Computed values

r2SCAN+D3(BJ) run on cubic C4H12Br4FeN (space group F-43m) finished: E_form = -0.42 eV atom⁻¹
DFT (r2SCAN) run on CaAu3Ga (space group I4mm) finished: E_form = -0.55 eV atom⁻¹
DFT-PBEsol run on orthorhombic La3Se2S (space group Immm) finished: E_form = -2.09 eV atom⁻¹
DFT-PBEsol run on hexagonal ScTi3Bi2P2 (space group P-6m2), P3m1 ordering, 28% unlike pairs (remark: doubtful: a label or description may not fit the structure that was computed) finished: E_form = -0.91 eV atom⁻¹
DFT (r2SCAN) run on Ca6SnSiO2 (space group P4/mmm) finished: E_form = -1.73 eV atom⁻¹
DFT (r2SCAN) run on Ti2WCu6 (space group P6/mmm) finished: E_form = 0.02 eV atom⁻¹
RPA@r2SCAN run on orthorhombic ZrGe (space group Pnma) finished: E_form = -0.86 eV atom⁻¹
DFT-PBEsol run on Y2CuO4 (space group I4/mmm) finished: E_form = -2.77 eV atom⁻¹
DFT (LDA) run on monoclinic Y4BiTe3 (space group P2/c) (remark: doubtful: it includes the strain energy of another functional's geometry) finished: E_form = -1.33 eV atom⁻¹
DFT-PBEsol run on tetragonal Cu8Pb (space group I4/mmm) finished: E_form = 0.11 eV atom⁻¹
DFT (LDA) run on wurtzite HgSe (space group P63mc) finished: E_form = -0.17 eV atom⁻¹; vs experiment: HgSe (F-43m): formation enthalpy -10.4 kcal/mol, or -0.225 eV/atom (298 K)
DFT (r2SCAN) run on rhombohedral RbRhS2 (space group R-3m) finished: E_form = -0.91 eV atom⁻¹
DFT (LDA) run on ReMoS4, sheet (remark: doubtful: it includes the strain energy of another functional's geometry) finished: E_form = -0.73 eV atom⁻¹
hybrid DFT (HSE06) run on rhombohedral Pt6Te5S (space group R32) finished: E_form = -0.20 eV atom⁻¹
DFT (r2SCAN) run on tetragonal NdBiTe (space group P4/nmm) finished: E_form = -1.33 eV atom⁻¹
PET-OMat-S (machine-learned potential) run on tetragonal Cu2CoTiSe4 (space group I-42m) finished: E_form = -0.41 eV atom⁻¹